First-principles data

When Ba₂CoMnO₄ in P-1, triclinic is calculated with r²SCAN+U, the net spin moment is 0.00 μ_B/atom.

We ran r²SCAN on TiVB₄ in P6/mmm, hexagonal and found that its volume per atom is 8.1 Å³/atom.

We ran r²SCANh on CaAlSiH in P3m1 and found that its calculated minimum direct band gap is 1.85 eV, its ρ_calc is 2.29 g/cc and its energy relative to competing phases is 5 meV per atom.

When Y₄OsBr₄ in C2/c, monoclinic (spin polarization neglected) is calculated with PBE, the ρ_calc is 5.42 g/cc and the cohesive energy is 4.70 eV per atom.

We ran r²SCAN+rVV10 on MgAgAs-type LuNiSb and found that its ρ_calc is 9.91 g/cc, its energy relative to competing phases is -156 meV per atom and its cohesive energy is 5.07 eV per atom.

We ran PBEsol on Tl₄AgInTe₄ in I222, orthorhombic and found that its volume per atom is 33.6 Å³/atom.

When Ba₂Be(BO₃)₂ in C2, monoclinic (spin polarization neglected) is calculated with r²SCAN+rVV10, the volume per atom is 14.3 Å³/atom.

We ran r²SCAN+U on majindeite (Mg₂Mo₃O₈) and found that its formation energy per atom is -2.29 eV per atom.

When As₂TeSeS in P1, triclinic is calculated with r²SCAN+D4, the formation energy per atom is -0.06 eV per atom.

When BiSeBr in Pnma, orthorhombic is calculated with HSE06+D3, the calculated VBM–CBM gap is 2.12 eV. In the lab, it shows an optical gap of 1.5 eV (light polarised E parallel to c).

We ran r²SCAN on YScPdCu in P4/nmm and found that its ρ_calc is 6.54 g/cc, its energy relative to competing phases is 36 meV per atom, its cohesive energy is 4.59 eV per atom and its density of states at the Fermi level is 0.71 per eV per atom.

When K₂MnVF₆ in Fm-3m, cubic is calculated with HSE06, the calculated VBM–CBM gap is 3.22 eV.

When CoF in P1, triclinic is calculated with r²SCAN+U, the net spin moment is 0.00 μ_B/atom.

We ran r²SCAN on ZrFe₆Al₆ in Immm, orthorhombic and found that its volume per atom is 13.7 Å³/atom.

When Fe₉Co₄Si₃ in Fm-3m, cubic (double counting: fixed, kelvin: 600) is calculated with PBEsol+DMFT at 600 K with a fixed double counting, paramagnetic, the energy gap from paramagnetic DMFT is 0.0 eV, the DMFT long-time local moment along one axis in the paramagnetic state, maximum over sites is 2.4 μB and the largest unscreened (instantaneous) local moment along one axis within DMFT is 2.70 μB.

When Ni₃S₄ in Fd-3m, cubic is calculated with PBEsol, the ρ_calc is 5.02 g/cc and the density of states at the Fermi level is 0.64 per eV per atom. In experiments on it, the density is 4.77 g/cm³ (cubic, 298 K).